First-principles data

## (100)-oriented silicon with 13.5 × 10¹⁴ fluorine atoms/cm² added to its bare p(2×2) asymmetric-dimer surface, one impact of a neutral 35 eV Ar atom, perpendicular incidence, path 0.72 Å from F lying 1.0 Å above the top and 1.81 Å from Si lying 0.2 Å below the top, slab temperature 0 K, at the time of largest force on the projectile
r2SCAN molecular dynamics results
remark: one trajectory, not a mean
force on the projectile: 33.9 eV/Å
distance from the projectile to the nearest F atom: 1.49 Å
depth of the projectile (below the host's highest atom, negative above it): -1.96 Å
kinetic energy of the projectile: 18.63 eV

## bare monoclinic HfO2(-111), one impact of a neutral 25 eV Ar atom, incident at 75° from the normal, on a line that passes 1.67 Å from Hf 0.9 Å below the top and 1.94 Å from O 0.4 Å below the top, slab at 0 K, at the moment of the greatest force on the projectile
r2SCAN molecular dynamics results
remark: one trajectory, not a mean
force on the projectile: 11.9 eV/Å
distance from the projectile to the nearest Hf atom: 2.10 Å
depth of the projectile (below the host's highest atom, negative above it): -1.05 Å